LAK on r2SCAN geometries run on amorphous InGaZnO4 of low density (5.24 g/cm³), O atom (bonded to 3 In at 2.15 to 2.17 Å), defect-free, quenched sample 7 (remark: such values missed their lab check; a learned potential made the glass) finished: ¹⁷O quadrupole coupling constant (C_Q) = 4.54 MHz